Compound & Case & Method & Remark & Result \\
\hline
isolated system of one neutral copper atom and one neutral lanthanum atom & lowest electronic state found, head-on collision, vs. center-of-mass energy & scalar-relativistic LDA & not checked against measurements & classical turning point at 1000 eV 0.640 Å; classical turning point at 3000 eV 0.4585 Å \\
isolated system of one neutral germanium atom and one neutral yttrium atom & lowest electronic state found, head-on collision, vs. center-of-mass energy & scalar-relativistic MP2 & not checked against measurements & classical turning point at 3000 eV 0.4328 Å \\
isolated system of one neutral copper atom and one neutral mercury atom & lowest electronic state found, head-on collision, vs. center-of-mass energy & scalar-relativistic Hartree-Fock & not checked against measurements & classical turning point at 1000 eV 0.666 Å; classical turning point at 3000 eV 0.4905 Å \\
isolated system of one neutral titanium atom and one neutral iron atom & lowest electronic state found, head-on collision, vs. center-of-mass energy & scalar-relativistic MP2 & not checked against measurements & classical turning point at 100 eV 0.868 Å; classical turning point at 300 eV 0.686 Å; classical turning point at 1000 eV 0.507 Å; classical turning point at 3000 eV 0.341 Å \\
isolated system of one neutral titanium atom and one neutral strontium atom & lowest electronic state found, head-on collision, vs. center-of-mass energy & scalar-relativistic LDA & not checked against measurements & classical turning point at 1000 eV 0.564 Å; classical turning point at 3000 eV 0.3885 Å \\
isolated system of one neutral sodium atom and one neutral cadmium atom & lowest electronic state found, head-on collision, vs. center-of-mass energy & scalar-relativistic r2SCAN & not checked against measurements & classical turning point at 1000 eV 0.506 Å; classical turning point at 3000 eV 0.3353 Å \\
isolated system of one neutral vanadium atom and one neutral ruthenium atom & lowest electronic state found, head-on collision, vs. center-of-mass energy & scalar-relativistic PBE0 & not checked against measurements & classical turning point at 1 eV 1.509 Å; classical turning point at 3 eV 1.459 Å; classical turning point at 10 eV 1.353 Å; classical turning point at 30 eV 1.203 Å; classical turning point at 100 eV 0.993 Å; classical turning point at 300 eV 0.795 Å \\
isolated system of one neutral potassium atom and one neutral rubidium atom & lowest electronic state found, head-on collision, vs. center-of-mass energy & scalar-relativistic r2SCAN & not checked against measurements & classical turning point at 1 eV 2.588 Å; classical turning point at 3 eV 2.207 Å; classical turning point at 10 eV 1.816 Å; classical turning point at 30 eV 1.467 Å; classical turning point at 100 eV 1.098 Å; classical turning point at 300 eV 0.811 Å \\
isolated system of one neutral nitrogen atom and one neutral phosphorus atom & lowest electronic state found, head-on collision, vs. center-of-mass energy & scalar-relativistic PBE0 & not checked against measurements & classical turning point at 1000 eV 0.3115 Å; classical turning point at 3000 eV 0.1813 Å \\
isolated system of one neutral beryllium atom and one neutral scandium atom & lowest electronic state found, head-on collision, vs. center-of-mass energy & scalar-relativistic r2SCAN & not checked against measurements & classical turning point at 1 eV 1.800 Å; classical turning point at 3 eV 1.554 Å; classical turning point at 10 eV 1.197 Å; classical turning point at 30 eV 0.944 Å; classical turning point at 100 eV 0.690 Å; classical turning point at 300 eV 0.4597 Å \\
isolated system of one neutral oxygen atom and one neutral argon atom & lowest electronic state found, head-on collision, vs. center-of-mass energy & scalar-relativistic MP2 & not checked against measurements & classical turning point at 1 eV 2.032 Å; classical turning point at 3 eV 1.406 Å; classical turning point at 10 eV 1.152 Å; classical turning point at 30 eV 0.956 Å; classical turning point at 100 eV 0.748 Å; classical turning point at 300 eV 0.554 Å \\
an isolated pair of neutral C and Hf atoms & lowest electronic state found, head-on collision, by centre-of-mass energy & scalar-relativistic Hartree-Fock & not checked against measurements; lacks spin-orbit coupling, which matters here & classical turning point at 1 eV 1.491 Å; classical turning point at 3 eV 1.412 Å; classical turning point at 10 eV 1.254 Å; classical turning point at 30 eV 1.062 Å; classical turning point at 100 eV 0.838 Å \\
isolated system of one neutral sodium atom and one neutral hafnium atom & lowest electronic state found, head-on collision, vs. center-of-mass energy & scalar-relativistic ωB97M-V & not checked against measurements; lacks spin-orbit coupling, which matters here & classical turning point at 1 eV 2.334 Å; classical turning point at 3 eV 1.966 Å; classical turning point at 10 eV 1.583 Å; classical turning point at 30 eV 1.288 Å; classical turning point at 100 eV 0.980 Å \\
an isolated pair of neutral Be and Na atoms & lowest electronic state found, head-on collision, by centre-of-mass energy & scalar-relativistic r2SCAN & not checked against measurements & classical turning point at 1 eV 1.975 Å; classical turning point at 3 eV 1.627 Å; classical turning point at 10 eV 1.143 Å; classical turning point at 30 eV 0.829 Å; classical turning point at 100 eV 0.584 Å; classical turning point at 300 eV 0.3882 Å \\
an isolated pair of neutral P and Mn atoms & lowest electronic state found, head-on collision, by centre-of-mass energy & scalar-relativistic PBE0 & not checked against measurements & classical turning point at 1 eV 1.686 Å; classical turning point at 3 eV 1.581 Å; classical turning point at 10 eV 1.384 Å; classical turning point at 30 eV 1.156 Å; classical turning point at 100 eV 0.898 Å; classical turning point at 300 eV 0.683 Å \\
isolated system of one neutral lutetium atom and one neutral tungsten atom & lowest electronic state found, head-on collision, vs. center-of-mass energy & scalar-relativistic PBE0 & not checked against measurements; lacks spin-orbit coupling, which matters here & classical turning point at 1 eV 1.920 Å; classical turning point at 3 eV 1.816 Å; classical turning point at 10 eV 1.637 Å; classical turning point at 30 eV 1.432 Å; classical turning point at 100 eV 1.188 Å \\